1. amorphous Ga27Ge18Se55: r²SCAN with HSE06's shift (remark: a learned potential made the glass; this method failed a lab check: Tauc gap, between like materials) calculated E_Tauc 1.43 eV